First-principles data

Task: estimate the DFT-r2SCAN result for monoclinic Pt-Ag compound Pt2Ag3 (space group Pm).
Answer: formation energy from the elements 0.0 eV per atom